With r2SCAN, we obtain for a neutral Ga-on-Al antisite (site 1 of 2) in GaAl5P6 in P31m (36-atom cell, from the pure elements) a formation energy of 0.48 eV.
With PBEsol, we obtain for tetragonal Ti4Pd4Zn in I4/mmm an elastic constant C33 of 197.4 GPa, an elastic constant C44 of 54.92 GPa, a Poisson's ratio (Hill average) of 0.364, a longitudinal speed of sound in a polycrystal of 5.229 km/s, a transverse speed of sound in a polycrystal of 2.415 km/s and an elastic Debye temperature of 328.9 K.
With LDA, we obtain for the monoclinic VGe2O6 (001) surface in C2/c (5.2 Å thick layer) an electron affinity of 6.03 eV.
Calculations on the (100) surface of LaNiGe in P4/nmm (6.3 Å film) with mBEEF yield a density of states within about 0.2 eV of the Fermi level of 1.009 states/eV per atom.
With LDA, we obtain for monoclinic ZnScAlSnN4 in Pm a calculated band gap of 1.01 eV.
Calculations on AlCoNiCu in Pmmm with HSE06 yield a calculated band gap of 0.00 eV.
Calculations on a neutral Tl vacancy in Tl2WCl4Br2 in C2/m (36-atom cell) with r2SCAN yield a mean outward shift of the defect site's first shell of neighbours of 0.037 Å and a largest shift of a host atom of 0.087 Å.
Calculations on the rhombohedral Ta6NbCo6 (10-11) surface in R-3m (8.4 Å thick layer) with r2SCAN yield a work function of 4.28 eV.
Calculations on orthorhombic Y2NiPdAs2 in Pmc21 with BLYP yield a density of states within about 0.4 eV of the Fermi level of 0.378 states/eV per atom.
Calculations on monoclinic Pb4Cd3Te3Se4 in Cm with r2SCAN yield a volume of 29.3 Å³ per atom.
With rev-vdW-DF2, we obtain for the hexagonal SrPtSb (11-20) surface in P-6m2 (4.5 Å thick layer) (remark: doubtful: it includes the strain energy of another functional's geometry) a surface energy of 0.76 J/m².
With rev-vdW-DF2, we obtain for Ba2Pt2InPbGe4 in P4mm a density of states within about 0.4 eV of the Fermi level of 0.362 states/eV per atom.